First-principles data

PBEsol at r2SCAN's lattice run on 4H-SiC in P63mc, O on C's site, 4H polytype, charge +2, C3v symmetry finished: average O–Si bond length over 4 bonds to the defect O = 2.002 Å